| Compound | System | Method | Remark | Hf 4f XPS peak shift toward higher binding energy from the average position inside the amorphous HfO2 before the defect is introduced [eV] |
|---|---|---|---|---|
| amorphous HfO2 on amorphous SiO2 | Hf atom (bonded to 7 O at 2.01 to 2.37 Å; 4.6 Å from the defect's centre; 0.3 Å into the amorphous HfO2 from the interface) at interstitial H (charge +1; 1.3 Å into the amorphous HfO2 from the interface) in a stack | r2SCAN ΔSCF on HSE06 geometries | atoms' shifts narrowly missed their lab check; one small model of the interface; includes a wider rearrangement of the stack; the frozen core made Hf's shifts 21% too large in test molecules | 1.01 |